- amorphous In-Ga-Zn oxide (In:Ga:Zn = 3:2:1), In atom (with a share of the trapped electrons; neighbours O at 2.13, 2.21, 2.41 and 2.52 Å; nearest metal In at 2.87 Å; 5.37 Å from the defect) at interstitial H (charge -1; as a hydroxyl; nearest metals Ga at 2.3 Å, Zn at 2.6 Å, In at 2.7 Å, Ga at 2.7 Å and Ga at 3.0 Å): HSE06 on r2SCAN geometries (remark: such values missed their lab check, which had only other elements; a learned potential made the glass; it may ionize in a larger cell; metals trap two of the electrons, and in HSE06 such forms are almost never as stable as charge +1; the sign means little, as η is near 1) ¹¹⁵In NMR quadrupolar coupling parameter C_Q -253 MHz, EFG asymmetry parameter η 0.93
- Ni in Fm-3m, freestanding NW (wire axis ∥ [100], D = 1 nm), 26 atoms per unit cell: DFT-PBEsol (remark: this method missed its lab check on elements' work functions) electron work function 4.59 eV
- interstitial H near the interface of orthorhombic HfO2(100) on amorphous SiO2, 4.0 Å into the orthorhombic HfO2 from interface 2, bonded to 1 O at charge +1, bonded to 3 Hf at charge -2, Fermi level at the VBM of orthorhombic HfO2, against H2 molecules: HISS (remark: one site in one model; the H stays a proton, with its electrons on the stack's own atoms; not checked against measurements) formation energy for a defect charge of 0 2.60 eV
- ordered Hf0.5Zr0.5O2 in Pc, Y_Zr–F_O complex, polar orthorhombic phase, Hf and Zr in alternate (001) planes, charge +1, spin 1/2, on the O site with 1 Hf and 2 Zr at a mean 2.11 Å, about C1 symmetry, nucleus: F with 1 Hf at 2.17 Å, 1 Y at 2.20 Å, 1 Zr at 2.27 Å and 1 O at 2.41 Å, part of the defect, 3.18 Å from the atom with the most spin: r2SCAN on HSE06 geometries (remark: a lower, rearranged state exists; in a test radical the isotropic part was over 25% off the all-electron value) a_iso(¹⁹F) -0.20 MHz, axial component b of the fluorine-19 hyperfine interaction (A∥ = a_iso + 2b) 1.30 MHz
- HfO2 in Pca21, point defect Lu_Hf, charge +1, spin 1, about C1 symmetry, nucleus: O with 3 Hf at 2.13 to 2.27 Å and 1 O at 2.35 Å, 4.41 Å from the atom with the most spin: DFT-HSE06 (remark: a lower, rearranged state exists; the electron may be partly the host's own) ¹⁷O principal hyperfine coupling constant (smallest in magnitude) 15.7 MHz, ¹⁷O principal hyperfine coupling constant (middle by magnitude) 17.6 MHz, ¹⁷O HFC principal value Aii (greatest in magnitude) -113 MHz, core-polarization contribution to the ¹⁷O isotropic hyperfine coupling constant 37.7 MHz
- α-cristobalite SiO2(101) slab with 4.9 single Si–OH groups per square nanometer of surface, reaction O-H* + Al(acac)3 → O-Al(acac)2* + Hacac (first ligand exchange), 1.63 nm² supercell: r2SCAN+rVV10 zero-point correction to the adsorption energy of the unreacted molecule 0.00 eV, zero-point energy correction to the reaction energy (separated reactants to separated products) -0.01 eV
- rutile cell of 12 TiO2 formula units in which 2 Mg and 4 Sb occupy Ti sites, lowest arrangement found, stress-free, space group Pmmn, the ideal rutile cell's axes a ≤ b, single domain at 0 K and fixed strain: DFT-PBEsol (remark: the same calculation in r2SCAN+rVV10 missed its lab check; undoped rutile TiO2 comes out much too soft) dielectric constant along b between fields of ±1 MV/cm 41.6, P_ind along b at 1 MV/cm 3.60 μC/cm2, energy stored per unit volume in a 1 MV/cm field parallel to b 1.75 J/cm³
- Si2Zr in Cmcm, W dissolved, element-rich limits at μi = μi(pure element) or where a vacancy formation energy reaches zero, other compounds neglected: optB86b-vdW on r2SCAN geometries (remark: the same calculation in r2SCAN missed its lab check; this route is in doubt) Q (V_Zr mechanism, equilibrium, Zr-rich, from the most stable site) 9.17 eV, activation energy for Zr-vacancy-mediated diffusion at equilibrium under Si-rich conditions, referenced to the most stable site 5.77 eV
- SiH3CH3 on Ni/Si-terminated NiSi(111) with preadsorbed acac (1.9 nm⁻²), 1.54 nm² cell, acac: acetylacetonate: RPBE//rev-vdW-DF2 (remark: the same calculation in rev-vdW-DF2 missed its lab check on clean surfaces; the clean surface's cell may differ in width) change in adsorption energy relative to the clean surface (positive = weaker binding) 0.16 eV
- isolated Zr(ads) at step B (triangular microfacet) of Cu(111): RPBE (remark: the same calculation in r2SCAN+rVV10 missed its lab check on barriers; the adatom is metastable, as it's lower once it enters or rearranges the surface) hop barrier on the terrace at the top of the step 0.029 eV, diffusion barrier for hopping along the lower step edge 0.178 eV, step-descent barrier by hopping, from the upper step edge 0.979 eV, ES barrier for descent by hopping, E_saddle(step) − E_saddle(terrace) 0.951 eV, Ea for step descent by exchange (initial state at the upper step edge) 0.025 eV, Schwoebel barrier for exchange at the step edge (descent saddle less terrace saddle) -0.004 eV
- thermal ALD of CuAl2 on Al/Cu-terminated θ-CuAl2(101) from [Cu(iPr-amd)]2, then AlH(CH3)2, doses: 10 Pa for 2 s then 100 Pa for 10 s, with 5 s purges, iPr-amd: N,N'-diisopropylacetamidinate: a mean-field microkinetic model on RPBE//rev-vdW-DF2 (worse than guessing on published processes) (remark: this model missed its lab check; growth from the precursor alone may be false; the precursor already loosens a ligand as it lands; the model has no sink for the precursor's carbon, so any that stays limits growth; saturation is unsure, as dense layers rebuild the surface; growth, off the film's composition, with solid Al4C3 favoured; the co-reactant alone keeps depositing its own metal) net Al loading per cycle at T = 100 °C 4.2 atoms/nm², net Cu loading per cycle at T = 100 °C 3.9 atoms/nm²
- bare zinc-blende ZnS(110), O atom (bonded to C, and to Zn of the surface) of intact adsorbed acetic acid, coverage = 0.82/nm2: HSE06 ΔSCF on r2SCAN+rVV10 geometries (remark: its lab check passed, but had no case like this) BE(O 1s) relative to E_vac of the surface prior to adsorption (single-line experimental calibration) 538.05 eV
- Sc(Me-amd)3 adsorbed on Al/Sc-terminated Al3Sc(111) precovered with 3.4 C2H5 per nm², 2.03 nm² cell, Me-amd: N,N'-dimethylacetamidinate: rev-vdW-DF2 shortest interfacial Sc–Al bond, adsorbate Sc to surface Al 2.96 angstrom, nearest-neighbour distance from adsorbate Sc to surface Sc 3.47 angstrom, shortest interfacial N–Sc bond, adsorbate N to surface Sc 2.28 angstrom, shortest interfacial N–Al bond, adsorbate N to surface Al 2.05 angstrom, longest Sc-N bond length in the adsorbate 2.44 angstrom, longest C-N bond length in the adsorbate 1.47 angstrom
- Ta2AlC in P63/mmc, Mn on Al's site: DFT-r2SCAN (remark: not checked against measurements) dissolution energy of Mn with elemental bulk Mn and Al as reference states 0.73 eV
- gallium zinc oxide (amorphous, 2 Ga per 1 Zn), Ga atom (bonded to 4 O; 2.91 Å from the defect) at interstitial H (charge -1; as a hydroxyl; nearest metals Ga at 2.3 Å, Zn at 2.5 Å, Ga at 2.7 Å, Zn at 2.8 Å and Ga at 2.9 Å): DFT-r2SCAN (remark: not checked against measurements; a learned potential made the glass; metals trap two of the electrons; without the cell's charged background, about 0.2 eV higher per unit of positive charge; with the core hole its sign may differ) initial-state Ga 1s core-level binding energy shift relative to the Ga average in the defect-free film 0.03 eV, initial-state Ga 1s core-level shift (CLS) from the same atom's binding energy in the pristine structure 0.17 eV
- amorphous indium gallium zinc oxide with an atomic ratio of In:Ga:Zn = 5:1:3, O atom (bonded to 2 In and 2 Zn; 3.88 Å from the defect) at an O vacancy holding one H (charge -1; as H on metal; the missing O was bonded to 2 In and 2 Zn; nearest metals In at 1.6 Å, In at 2.0 Å, Zn at 2.1 Å, Zn at 3.2 Å and Zn at 3.5 Å): DFT-r2SCAN (remark: not checked against measurements; a learned potential made the glass; metals trap two of the electrons, and in HSE06 such forms are almost never as stable as charge +1; without the cell's charged background, about 0.2 eV higher per unit of positive charge; with the core hole its sign may differ) initial-state O 1s core-level binding energy shift relative to the O average in the defect-free film -0.22 eV, initial-state O 1s core-level shift (CLS) from the same atom's binding energy in the pristine structure 0.06 eV